According to DFT-PBEsol, Cu4P6N12O (I-43m) has a volume of 11.1 Å³/atom. At the DFT-PBEsol level, GaAl4BAs6 (P3m1) shows a volume of 21.4 Å³/atom.